First-principles data

Formula; Space group; System; Functional; Remark; Surface energy σ [J m⁻²]
(1 1 0) Co₃Ga₂Al surface; P4/mmm; 8.0 Å slab; r²SCAN+rVV10; doubtful: it includes the strain energy of another functional's geometry; 2.20
(0 0 1) Ba₃Ag₂Zn₄ surface; C2/m; 8.9 Å slab; BEEF-vdW; doubtful: it includes the strain energy of another functional's geometry; 0.47
(1 1 0) MgTiCuIn surface; P4mm; 8.5 Å slab; GGA-PBEsol; -; 1.22
(0 1 0) Ag₂CuAl₂ surface; Imm2; 7.5 Å slab; GGA-PBEsol; -; 1.35
CsCaSbCl6; P312; (11-20) surface, 14.0 Å film; MACE-MPA-0 (machine-learned potential); -; 0.15
(1 0 0) V₂Co₂Zn surface; P4/mbm; 10.1 Å slab; GGA-PBEsol; -; 2.87
YSi2; P6/mmm; (10-11) surface, 7.8 Å film; HSE; doubtful: it includes the strain energy of another functional's geometry; 0.57
(1 1 0) TaW₄Ir₅ surface; P4/mmm; 7.8 Å slab; optB88-vdW; doubtful: it includes the strain energy of another functional's geometry; 3.65
(1 0 0) CoPtCu surface; I4mm; 4.0 Å slab; DFT-LDA; doubtful: it includes the strain energy of another functional's geometry; 2.48
In3Se; R-3m; (10-10) surface, 5.7 Å film; HISS; doubtful: it includes the strain energy of another functional's geometry; 0.38
(101̄1) hexagonal Ti₃Sn surface; -; 10.3 Å slab; HSE; doubtful: it includes the strain energy of another functional's geometry; 2.03
(0 1 0) Sc₂Te₃ surface; C2/c; 18.3 Å slab; SevenNet-l3i5 (machine-learned potential); -; 0.26
(1 0 0) MnPd₂Ga surface; I4/mmm; 7.9 Å slab; r²SCAN; -; 1.47
La2ZnPtO6; P21/c; (010) surface, 5.7 Å film; r²SCAN+D3(BJ); -; 1.73
(1 0 1) Nb₄MoGe₃ surface; I4/mcm; 6.8 Å slab; HSE; doubtful: it includes the strain energy of another functional's geometry; 2.11
(112̄0) Zr₂GaN surface; R3m; 8.1 Å slab; HSE; doubtful: it includes the strain energy of another functional's geometry; 1.93